| compound | case | functional | remark | base-10 logarithm of the per-site net rate in s⁻¹ at 150 °C, assuming no competing reactions | base-10 logarithm of the per-site net rate in s⁻¹ at 250 °C, assuming no competing reactions | base-10 logarithm of the per-site net rate in s⁻¹ at 350 °C, assuming no competing reactions |
|---|---|---|---|---|---|---|
| amorphous SiO2 with 4.1 OH per nm² | reaction [C5H9O2]* + Hf(NMe2)4 → NMe2* + [C5H9O2]Hf(NMe2)3 (Hf(NMe2)4 = tetrakis(dimethylamido)hafnium) at a full inhibitor layer of pivalic acid (bound by tBuCOOH + OH* → C5H9O2* + H2O; 2.8 per nm²), less one molecule per cell,, 1.45 nm² cell, gas at 10 Pa | transition-state theory on rev-vdW-DF2//r2SCAN+rVV10 | not checked against measurements; an unconfirmed saddle; one patch of a glass that a learned potential made; the separated products may be too high; the slab has a lower form; with estimated vibrations | -13.0 | -11.6 | -10.6 |